Calculated properties

formula; space group; method; remark; magnetic moment [μB per atom]
TbNi2B6; Immm; DFT (r2SCAN); 4f moments left out; 0.00